Simulation summary

PBE+D3(BJ) predicts that ordered NbW0.5Mo0.5Se4 in Imm2 ((010) in-plane biaxial strain of -4.5%) (remark: doubtful) has a mean density of states in a window of roughly ±0.4 eV centred on EF of 0.467 states/eV per atom.
PBE+D3(BJ) gives InB2N3 in Cm a mean density of states in a window of roughly ±0.4 eV centred on EF of 0.157 states/eV per atom.